Calculated properties

Task: estimate the transition-state theory on rev-vdW-DF2//r2SCAN+rVV10 (no better than guessing on published processes) result for the initial uptake of bis(ethylcyclopentadienyl)ruthenium after the inhibitor (dimethylamino)trimethylsilane (100 Pa; a full layer wherever it stays) on bare Mo(110) versus methylated amorphous SiO2 (a model of SiOCH), with 2.8 Si-CH3 and 1.4 OH per nm² (precursor at 10 Pa) (remark: this method missed its lab check on sticking probabilities; first steps on ideal surfaces, not a film's selectivity; one patch of a glass that a learned potential made; the slab may have a lower form; this approach missed its lab check on selectivity; uptake on Mo(110) may be too high).
Answer: lg of the substrate-to-substrate uptake rate ratio, Mo(110) divided by SiOCH, T = 150 °C 16.8, lg of the substrate-to-substrate uptake rate ratio, Mo(110) divided by SiOCH, T = 250 °C 12.5 and lg of the substrate-to-substrate uptake rate ratio, Mo(110) divided by SiOCH, T = 350 °C 9.8